Calculated properties

- intermetallic VFe2Os in F-43m: r2SCAN meta-GGA calculated band gap 0.00 eV
- BaEuO2 (barium europium oxide) in Fd-3m: DFT (PBE) magnetic moment 1.72 μB per atom
- YOsIrB2 (yttrium osmium iridium boride) in Fdd2: DFT (PBE) density 11.10 g/cm³, energy above competing phases -27 meV/atom, cohesive energy 7.12 eV/atom, states at Fermi level 0.24 per eV per atom
- intermetallic MgZrIn2 in P4/mmm: r2SCAN meta-GGA magnetic moment 0.00 μB per atom
- intermetallic LuPdPb in P63mc: r2SCAN meta-GGA volume 23.6 Å³ per atom
- SrBeN3 (strontium beryllium nitride) in P4/mbm: DFT (PBE) volume 13.5 Å³ per atom
- Tl2BaHgI6 (thallium barium mercury iodide) in P21/m: r2SCAN+rVV10 volume 39.9 Å³ per atom
- RbF3 (rubidium fluoride) in R-3m: HSE06 hybrid DFT magnetic moment 0.00 μB per atom
- Ni6MnO7 (nickel manganese oxide) in R-3m: r2SCAN+U density 6.57 g/cm³, energy above competing phases 7 meV/atom
- intermetallic NaAuSn in Pnma: DFT (PBE) magnetic moment 0.00 μB per atom
- NpRh2GaSi in P4/nmm: r2SCAN meta-GGA volume 17.3 Å³ per atom
- intermetallic Mn2Zn in I4/mmm: r2SCAN meta-GGA volume 14.3 Å³ per atom
- KTaS3 (potassium tantalum sulfide) in P21/m: r2SCAN+rVV10 density 4.03 g/cm³, energy above competing phases -3 meV/atom, cohesive energy 4.99 eV/atom
- BeAl2VO6 (beryllium aluminum vanadium oxide) in Pna21: r2SCAN+U (remark: the magnetic order is undecided) magnetic moment 0.10 μB per atom
- Eu3InO (europium indium oxide) in Pm-3m: r2SCAN meta-GGA shear modulus 30 GPa, Young's modulus 75 GPa
- Li5Cu9S9 (lithium copper sulfide) in R3m, no spin: r2SCAN meta-GGA density 4.25 g/cm³, cohesive energy 3.68 eV/atom, states at Fermi level 0.456 per eV per atom
- LiRaSF in P4/nmm: HSE06 hybrid DFT calculated least direct gap 4.73 eV
- Mn2Mo3O8 in P3m1: r2SCAN meta-GGA density 5.84 g/cm³, energy above competing phases 58 meV/atom, cohesive energy 5.59 eV/atom; vs measured: Mn2Mo3O8 (P63mc): density = 5.85 g/cm³ (X-ray lattice constants)
- Hf3Rh3Sb2As in Imm2: HSE06 hybrid DFT calculated band gap 1.46 eV
- CsAuClF in C2/m: HSE06 hybrid DFT formation energy -1.50 eV per atom
- intermetallic GdPd6Pt2Bi in Amm2: PET-OMat, Reuss's bound at 300 K (on a structure that the potential relaxed and DFT didn't) Reuss bulk modulus at 300 K by a learned potential 128 GPa
- CaReO3 (calcium rhenium oxide) in Pnma: r2SCAN meta-GGA volume 11.7 Å³ per atom
- PbPt3Se5 (lead platinum selenide) in P31m: r2SCAN meta-GGA density 9.99 g/cm³, energy above competing phases 54 meV/atom, cohesive energy 4.04 eV/atom, states at Fermi level 0.31 per eV per atom
- PbBrF in P4/nmm: r2SCAN meta-GGA formation energy -1.86 eV per atom